Task: estimate the DFT (PBE) result for the (010) Ge4S2SeTe surface [Cm] (film 9.9 angstroms in thickness).
Answer: electron affinity (EA) 4.18 eV